Computed values

[PET-OMAD-S (machine-learned potential)] Ge7Si [P3m1], -0.75% uniaxial strain along [11-20]: frequency of the lowest Γ-point optical mode (negative values denote imaginary frequencies) = 49.51 cm-1
[PET-MAD-S 1.6 (machine-learned potential)] wurtzite indium phosphide: frequency of the lowest Γ-point optical mode (negative values denote imaginary frequencies) = 53.89 cm-1
[SevenNet-0 (machine-learned potential)] Mo2RuIrO8 [Cmmm] (remark: doubtful: it relaxed to a cell whose proportions differ from the given one's by over 8%): frequency of the lowest Γ-point optical mode (negative values denote imaginary frequencies) = 110.6 cm-1
[DFT (LDA)] K2Na2PBr [P4mm]: frequency of the lowest Γ-point optical mode (negative values denote imaginary frequencies) = 63.54 cm-1